{"formula": "W2Cr", "case": "(101) thin film, about 12 Å thick ({310} on the underlying cubic axes)", "xc": "HSE06 hybrid DFT", "density of states within about 0.2 eV of the Fermi energy [states/eV per atom]": 0.471}
{"formula": "ordered Cd0.875Zn0.125S", "sg": "Amm2, no. 38", "case": "P_S (site 1 of 6), 1 in 16", "xc": "OFR2", "computed largest energy gap near the Fermi level [eV]": 0.914, "computed HOMO-LUMO gap [eV]": 0.000}
{"formula": "BaCuAsS4", "sg": "I-4, no. 82", "xc": "DFT (PBEsol)", "formation enthalpy [eV/atom]": -0.73}
{"formula": "SrAgZnSi2", "sg": "I-4m2, no. 119", "case": "In_Zn, 1 in 5", "xc": "BLYP", "density of states within about 0.4 eV of the Fermi energy [states/eV per atom]": 0.228}